Simulation summary

4-atom Cu nanocluster on the (101) face of α-cristobalite SiO2 carrying 2.4 Me3SiO groups/nm² and 2.4 OH groups/nm² by r2SCAN+rVV10 (remark: this method missed its lab check; reactions weren't searched for, so a lower one may exist) → energy of a surface-bond-breaking form relative to the ground-state intact form -1.21 eV
supported Pt_2 cluster on 1L PtSe2 (1T polytype) by r2SCAN+rVV10 (remark: this method missed its lab check; reactions weren't searched for, so a lower one may exist) → energy of a surface-bond-breaking form relative to the ground-state intact form -0.33 eV
Mg_3/ZnO(10-10) (wurtzite, bare surface) by r2SCAN+rVV10 (remark: this method missed its lab check; reactions weren't searched for, so a lower one may exist) → energy of a surface-bond-breaking form relative to the ground-state intact form -1.40 eV
Fe_3 cluster on the clean GaAs(110) surface by r2SCAN+rVV10 (remark: this method missed its lab check; reactions weren't searched for, so a lower one may exist) → energy of a surface-bond-breaking form relative to the ground-state intact form -0.88 eV
Nb_3/β-Si3N4(10-10), NH2 density 4.5 nm⁻², NH density 4.5 nm⁻² by r2SCAN+rVV10 (remark: this method missed its lab check; reactions weren't searched for, so a lower one may exist) → energy of a surface-bond-breaking form relative to the ground-state intact form -2.30 eV
a 6-atom Rh cluster on θ-TaN(0001), with a full layer of NH in the places of the next N by PBEsol (remark: an idealized termination; the same calculation in r2SCAN+rVV10 missed its lab check; reactions weren't searched for, so a lower one may exist) → energy of a surface-bond-breaking form relative to the ground-state intact form -2.20 eV